* half-Heusler TiNiGe (space group F-43m), (110) surface, 11.9 Å film: r²SCAN nearest-neighbor distance averaged over all atoms 2.384 angstrom, film thickness t from the outermost nuclear positions 9.900 angstrom, shortest interatomic distance 2.349 angstrom
* KTe3O6F (space group R-3), Ba substituting for K, 1 in 4: PET-OMat-S+D3(BJ) (machine-learned potential) substitution energy E<sub>sub</sub> -2.37 eV
* tetragonal CrNi<sub>6</sub>Sb (space group P4/mmm): r²SCAN unit-cell parameter a 3.623 angstrom, unit cell dimension c 7.176 angstrom
* ScMnPt2 (space group P4/mmm), Mo substituting for Mn, 1 in 8: PBEsol (remark: doubtful) total magnetization of the cell 26.77 μ_B
* Nb2VC2 (space group C2/m), (001) surface, 22.1 Å film: r²SCAN nearest-neighbor distance averaged over all atoms 2.030 angstrom, film thickness t from the outermost nuclear positions 20.74 angstrom, shortest interatomic distance 1.856 angstrom
* WCo8 (space group I4/mmm), Zn substituting for Co (next to 10 Co and 2 W), 1 in 24: PBEsol+DMFT maximum dynamically screened moment of a d shell in the paramagnetic state 0.596 μ_B, largest instantaneous d-electron local moment 1.573 μ_B
* Ta3TiCu3 (space group P-6m2): PET-OMAD-S (machine-learned potential) polycrystalline shear wave velocity 2.458 km s⁻¹, θ<sub>D</sub> from elastic constants 333.7 K
* hexagonal NiSiTi (space group P-62m): r²SCAN (remark: doubtful: the average over energy may be far from the value at the Fermi level itself, and can even change the other way) density of states within about 0.4 eV of the Fermi energy 0.591 states/eV per atom